formula & case & theory & remark & result \\
\hline
a free-standing (110) film of 6 cation layers cut from tetragonal (P42/nmc) Hf0.5Zr0.5O2 & indexed on a 3.6 × 3.6 × 5.2 Å cell, Hf and Zr in alternate planes, with 1 × (O replaced by 2 F) on each face per 26 Å² cell & r2SCAN+rVV10 & not checked against measurements; it may have no barrier to the lower form; only metastable & mean bond length of fluorine with 2 cation neighbours on the face of lower vacuum level E$_{vac}$ 2.14 angstrom; ⟨q$_{Bader}$⟩ of F bound to 2 cations at the lower-E$_{vac}$ surface -0.76 e; mean bond length of oxygen with 2 cation neighbours on the face of lower vacuum level E$_{vac}$ 1.97 angstrom; ⟨q$_{Bader}$⟩ of O bound to 2 cations at the lower-E$_{vac}$ surface -1.17 e; mean bond length of oxygen with 3 cation neighbours on the face of lower vacuum level E$_{vac}$ 2.16 angstrom; ⟨q$_{Bader}$⟩ of O bound to 3 cations at the lower-E$_{vac}$ surface -1.36 e \\
a free-standing (101) film of 6 cation layers cut from polar orthorhombic (Pca21) ZrO2 & polar axis c, with 1 × (F⁻ added on the positive face and O replaced by F on the negative face) per 37 Å² cell & r2SCAN+rVV10 & not checked against measurements & ⟨M–F⟩ bond length of 2-coordinated F at the positive polar (P⁺) termination 2.26 angstrom; average Bader charge of F_2c on the P+ surface -0.78 e; ⟨M–O⟩ bond length of 2-coordinated O at the positive polar (P⁺) termination 2.03 angstrom; average Bader charge of O_2c on the P+ surface -1.27 e; ⟨M–O⟩ bond length of 3-coordinated O at the positive polar (P⁺) termination 2.17 angstrom; average Bader charge of O_3c on the P+ surface -1.32 e \\
polar o-phase (Pca21) HfO$_{2}$ (111) film with 5 layers of metal ions and vacuum on both sides & polar axis c, with 2 × (F⁻ added on the positive face and O replaced by F on the negative face) per 45 Å² cell & r2SCAN+rVV10 & not checked against measurements & mean bond length of fluorine with 2 cation neighbours on the negatively polarised face 2.15 angstrom; average Bader charge of F bonded to 2 cations at the negative polar face -0.78 e; mean bond length of oxygen with 3 cation neighbours on the negatively polarised face 2.15 angstrom; average Bader charge of O bonded to 3 cations at the negative polar face -1.32 e; mean bond length of oxygen with 4 cation neighbours on the negatively polarised face 2.17 angstrom; average Bader charge of O bonded to 4 cations at the negative polar face -1.33 e \\